Crystal	System	Functional	Remark	Result
HCOO adsorbed on ethylbenzene-precovered Mo(110) (1.7 PhEt/nm²)	1.75 nm² cell, PhEt: ethylbenzene	rev-vdW-DF2	the search may have missed a lower arrangement of the layer	sum of net atomic Bader charges over the adsorbate -1.37 e; ΔWF on adsorption -0.02 eV; highest adsorbate normal-mode frequency (harmonic approximation) 2957 1/cm
CHCHC adsorbed on Ru(0001)	-	rev-vdW-DF2	-	sum of net atomic Bader charges over the adsorbate -0.80 e; work function shift on adsorption at 1 adsorbate per 1.02 nm² -0.34 eV; highest adsorbate normal-mode frequency (harmonic approximation) 3014 1/cm
AlO adsorbed on Al-terminated RuAl(100)	-	rev-vdW-DF2	-	sum of net atomic Bader charges over the adsorbate -1.19 e; work function shift on adsorption at 1 adsorbate per 1.07 nm² 0.44 eV; highest adsorbate normal-mode frequency (harmonic approximation) 569 1/cm
N₂ on Cl-precovered Rh(111) (7.0 Cl/nm²)	slab area 1.01 × 10⁻¹⁴ cm² per cell	rev-vdW-DF2	-	sum of net atomic Bader charges over the adsorbate -0.01 e; ΔWF on adsorption 0.00 eV; highest adsorbate normal-mode frequency (harmonic approximation) 2349 1/cm